Simulation summary

rev-vdW-DF2 gives an AbbA BccB-stacked parallel GaSe bilayer (stacking written from the bottom layer up, anion sites capitalized, field-effect doping with two symmetric gates, 300 K electronic temperature, no relaxation upon doping) (remark: not checked against measurements) a fraction of carriers in layer 1 from the bottom at an electron density of 0.3×10¹³ cm⁻² of 0.50, a fraction of carriers in layer 2 from the bottom at an electron density of 0.3×10¹³ cm⁻² of 0.50, a fraction of carriers in layer 1 from the bottom at an electron density of 1×10¹³ cm⁻² of 0.51, a fraction of carriers in layer 2 from the bottom at an electron density of 1×10¹³ cm⁻² of 0.49, a fraction of carriers in layer 1 from the bottom at an electron density of 3×10¹³ cm⁻² of 0.52 and a fraction of carriers in layer 2 from the bottom at an electron density of 3×10¹³ cm⁻² of 0.48.
rev-vdW-DF2 with spin-orbit coupling predicts that multilayer WS2 (N = 4 layers) in AbA/BcB/CaC/AbA registry (stacking written from the bottom layer up, anion sites capitalized, field-effect doping with two symmetric gates, 300 K electronic temperature, no relaxation upon doping) (remark: not checked against measurements) has a fraction of carriers in layer 1 from the bottom at an electron density of 0.3×10¹³ cm⁻² of 0.35, a fraction of carriers in layer 2 from the bottom at an electron density of 0.3×10¹³ cm⁻² of 0.39, a fraction of carriers in layer 3 from the bottom at an electron density of 0.3×10¹³ cm⁻² of 0.21, a fraction of carriers in layer 4 from the bottom at an electron density of 0.3×10¹³ cm⁻² of 0.05, a fraction of carriers in layer 1 from the bottom at an electron density of 1×10¹³ cm⁻² of 0.34 and a fraction of carriers in layer 2 from the bottom at an electron density of 1×10¹³ cm⁻² of 0.36.
rev-vdW-DF2 predicts that multilayer WSe2 (N = 4 layers) in AbA/BcB/CaC/AbA registry (stacking written from the bottom layer up, anion sites capitalized, field-effect doping with two symmetric gates, 300 K electronic temperature, no relaxation upon doping) (remark: not checked against measurements) has a fraction of carriers in layer 1 from the bottom at an electron density of 0.3×10¹³ cm⁻² of 0.29, a fraction of carriers in layer 2 from the bottom at an electron density of 0.3×10¹³ cm⁻² of 0.40, a fraction of carriers in layer 3 from the bottom at an electron density of 0.3×10¹³ cm⁻² of 0.24, a fraction of carriers in layer 4 from the bottom at an electron density of 0.3×10¹³ cm⁻² of 0.07, a fraction of carriers in layer 1 from the bottom at an electron density of 1×10¹³ cm⁻² of 0.29 and a fraction of carriers in layer 2 from the bottom at an electron density of 1×10¹³ cm⁻² of 0.37.
r²SCAN+rVV10 predicts that bilayer α-In2Se3 with AcBbA BcCaB stacking (tetrahedral sides facing each other) (stacking written from the bottom layer up, anion sites capitalized, field-effect doping with two symmetric gates, 300 K electronic temperature, no relaxation upon doping) (remark: not checked against measurements) has a fraction of carriers in layer 1 from the bottom at an electron density of 0.3×10¹³ cm⁻² of 0.48, a fraction of carriers in layer 2 from the bottom at an electron density of 0.3×10¹³ cm⁻² of 0.52, a fraction of carriers in layer 1 from the bottom at an electron density of 1×10¹³ cm⁻² of 0.49, a fraction of carriers in layer 2 from the bottom at an electron density of 1×10¹³ cm⁻² of 0.51, a fraction of carriers in layer 1 from the bottom at an electron density of 3×10¹³ cm⁻² of 0.49 and a fraction of carriers in layer 2 from the bottom at an electron density of 3×10¹³ cm⁻² of 0.51.
rev-vdW-DF2 with spin-orbit coupling predicts that an AbbA BccB-stacked parallel InSe bilayer (stacking written from the bottom layer up, anion sites capitalized, field-effect doping with two symmetric gates, 300 K electronic temperature, no relaxation upon doping) (remark: not checked against measurements) has a fraction of carriers in layer 1 from the bottom at an electron density of 0.3×10¹³ cm⁻² of 0.48, a fraction of carriers in layer 2 from the bottom at an electron density of 0.3×10¹³ cm⁻² of 0.52, a fraction of carriers in layer 1 from the bottom at an electron density of 1×10¹³ cm⁻² of 0.49, a fraction of carriers in layer 2 from the bottom at an electron density of 1×10¹³ cm⁻² of 0.51, a fraction of carriers in layer 1 from the bottom at an electron density of 3×10¹³ cm⁻² of 0.49 and a fraction of carriers in layer 2 from the bottom at an electron density of 3×10¹³ cm⁻² of 0.51.
rev-vdW-DF2 gives an AbA-BcB-stacked parallel H-MoTe2 bilayer (stacking written from the bottom layer up, anion sites capitalized, field-effect doping with two symmetric gates, 300 K electronic temperature, no relaxation upon doping) (remark: not checked against measurements) a fraction of carriers in layer 1 from the bottom at an electron density of 0.3×10¹³ cm⁻² of 0.61, a fraction of carriers in layer 2 from the bottom at an electron density of 0.3×10¹³ cm⁻² of 0.39, a fraction of carriers in layer 1 from the bottom at an electron density of 1×10¹³ cm⁻² of 0.60, a fraction of carriers in layer 2 from the bottom at an electron density of 1×10¹³ cm⁻² of 0.40, a fraction of carriers in layer 1 from the bottom at an electron density of 3×10¹³ cm⁻² of 0.58 and a fraction of carriers in layer 2 from the bottom at an electron density of 3×10¹³ cm⁻² of 0.42.
r²SCAN+rVV10 gives the SeWS/SWSe bilayer of Janus WSSe in the AbA BcB configuration (stacking written from the bottom layer up, anion sites capitalized, field-effect doping with two symmetric gates, 300 K electronic temperature, no relaxation upon doping) (remark: not checked against measurements) a fraction of carriers in layer 1 from the bottom at an electron density of 0.3×10¹³ cm⁻² of 0.74, a fraction of carriers in layer 2 from the bottom at an electron density of 0.3×10¹³ cm⁻² of 0.26, a fraction of carriers in layer 1 from the bottom at an electron density of 1×10¹³ cm⁻² of 0.65, a fraction of carriers in layer 2 from the bottom at an electron density of 1×10¹³ cm⁻² of 0.35, a fraction of carriers in layer 1 from the bottom at an electron density of 3×10¹³ cm⁻² of 0.57 and a fraction of carriers in layer 2 from the bottom at an electron density of 3×10¹³ cm⁻² of 0.43.
rev-vdW-DF2 predicts that monolayer WS2 on monolayer MoS2 in the antiparallel AbA BaB configuration (site order bottom to top, uppercase = anion, coherently strained layers, symmetric double-gate doping, T_el = 300 K, fixed ions) (remark: not checked against measurements) has a fraction of carriers in layer 1 from the bottom at an electron density of 0.3×10¹³ cm⁻² of 0.89, a fraction of carriers in layer 2 from the bottom at an electron density of 0.3×10¹³ cm⁻² of 0.11, a fraction of carriers in layer 1 from the bottom at an electron density of 1×10¹³ cm⁻² of 0.84, a fraction of carriers in layer 2 from the bottom at an electron density of 1×10¹³ cm⁻² of 0.16, a fraction of carriers in layer 1 from the bottom at an electron density of 3×10¹³ cm⁻² of 0.74 and a fraction of carriers in layer 2 from the bottom at an electron density of 3×10¹³ cm⁻² of 0.26.
rev-vdW-DF2 gives the SMoSe/SeMoS bilayer of Janus MoSSe in the AbA BcB configuration (stacking written from the bottom layer up, anion sites capitalized, field-effect doping with two symmetric gates, 300 K electronic temperature, no relaxation upon doping) (remark: not checked against measurements) a fraction of carriers in layer 1 from the bottom at an electron density of 0.3×10¹³ cm⁻² of 0.56, a fraction of carriers in layer 2 from the bottom at an electron density of 0.3×10¹³ cm⁻² of 0.44, a fraction of carriers in layer 1 from the bottom at an electron density of 1×10¹³ cm⁻² of 0.56, a fraction of carriers in layer 2 from the bottom at an electron density of 1×10¹³ cm⁻² of 0.44, a fraction of carriers in layer 1 from the bottom at an electron density of 3×10¹³ cm⁻² of 0.55 and a fraction of carriers in layer 2 from the bottom at an electron density of 3×10¹³ cm⁻² of 0.45.
rev-vdW-DF2 gives an antiparallel ZrSe2 homobilayer with the stacking sequence AbC AcB (stacking written from the bottom layer up, anion sites capitalized, field-effect doping with two symmetric gates, 300 K electronic temperature, no relaxation upon doping) (remark: not checked against measurements) a fraction of carriers in layer 1 from the bottom at an electron density of 0.3×10¹³ cm⁻² of 0.10, a fraction of carriers in layer 2 from the bottom at an electron density of 0.3×10¹³ cm⁻² of 0.90, a fraction of carriers in layer 1 from the bottom at an electron density of 1×10¹³ cm⁻² of 0.22, a fraction of carriers in layer 2 from the bottom at an electron density of 1×10¹³ cm⁻² of 0.78, a fraction of carriers in layer 1 from the bottom at an electron density of 3×10¹³ cm⁻² of 0.37 and a fraction of carriers in layer 2 from the bottom at an electron density of 3×10¹³ cm⁻² of 0.63.
LDA predicts that an antiparallel bilayer of HfSe2 in AbC AcB stacking (sites lettered from the bottom, anions in capitals, doped by two symmetric gates, carriers at 300 K, atoms held fixed) (remark: not checked against measurements) has a fraction of carriers in layer 1 from the bottom at an electron density of 0.3×10¹³ cm⁻² of 0.09, a fraction of carriers in layer 2 from the bottom at an electron density of 0.3×10¹³ cm⁻² of 0.91, a fraction of carriers in layer 1 from the bottom at an electron density of 1×10¹³ cm⁻² of 0.19, a fraction of carriers in layer 2 from the bottom at an electron density of 1×10¹³ cm⁻² of 0.81, a fraction of carriers in layer 1 from the bottom at an electron density of 3×10¹³ cm⁻² of 0.35 and a fraction of carriers in layer 2 from the bottom at an electron density of 3×10¹³ cm⁻² of 0.65.
rev-vdW-DF2 with spin-orbit coupling predicts that an antiparallel bilayer of PtS2 in AbC AcB stacking (sites lettered from the bottom, anions in capitals, doped by two symmetric gates, carriers at 300 K, atoms held fixed) (remark: not checked against measurements) has a fraction of carriers in layer 1 from the bottom at an electron density of 0.3×10¹³ cm⁻² of 0.39, a fraction of carriers in layer 2 from the bottom at an electron density of 0.3×10¹³ cm⁻² of 0.61, a fraction of carriers in layer 1 from the bottom at an electron density of 1×10¹³ cm⁻² of 0.40, a fraction of carriers in layer 2 from the bottom at an electron density of 1×10¹³ cm⁻² of 0.60, a fraction of carriers in layer 1 from the bottom at an electron density of 3×10¹³ cm⁻² of 0.41 and a fraction of carriers in layer 2 from the bottom at an electron density of 3×10¹³ cm⁻² of 0.59.